Simulation summary

| Compound | Case | Functional | Remark | Result |
|---|---|---|---|---|
| gas-phase reaction Al(CH3CH(CH3)O)(CH3)2 + SiF(OH)(OSiH3)2 → Al(OSiF(OSiH3)2)(CH3CH(CH3)O)(CH3) + CH4 | second reactant: a molecular model of a silanol beside a fluoride; surface modeled: silica | PBE0-D3(BJ)//ωB97X-D3(BJ) | not checked against measurements | activation enthalpy at 298 K relative to the separated reactants on the singlet surface -46.6 kJ mol⁻¹ |
| monoclinic HfO2 | potassium interstitial defect (K_i) | DFT-HSE06 | the carriers may be the host's own; a lower state may be missing; a further charge may be stable; this method missed its lab check | q_max (stable charge states) 1 e; lower end of the stable charge-state range 0.00 e |